Compound, System, Theory, Remark, "Removal energy of the most easily removed site found, with surface species providing any ligands [eV]"
"hydroxylated wurtzite ZnO(0001), with 5.6 bridging OH per nm², after adsorbing 1.8 HF per nm²", "removal of one surface atom as ZnF2(g), 1.08 nm² cell", RPBE//r²SCAN+rVV10, "not checked against measurements; a rebuilt layer, which a real surface needn't reach; an upper bound; the polar slab has an unscreened field", 3.08
"Si0.5Ge0.5(100)-(2×1) with one H per dimer atom, after substituting F for 1.6 H per nm²", "removal of one surface atom as SiF(g), 1.23 nm² cell", RPBE//r²SCAN+rVV10, not checked against measurements; an upper bound; one random arrangement of the alloy, 4.53
hydroxylated bixbyite In2O3(111) (3.4 bridging OH/nm²) after adsorption of 4.5 HF/nm², "removal of one surface atom as H2O(g), 1.78 nm² cell", r²SCAN+rVV10, "not checked against measurements; a rebuilt layer, which a real surface needn't reach; an upper bound", 1.26
clean p(2×2)-reconstructed Si(100) surface with asymmetric (buckled) dimers after uptake of 16.9 F atoms/nm², "removal of one surface atom as SiF4(g), 1.18 nm² cell", rev-vdW-DF2//r²SCAN+rVV10, "not checked against measurements; a rebuilt layer, which a real surface needn't reach; an upper bound", 1.30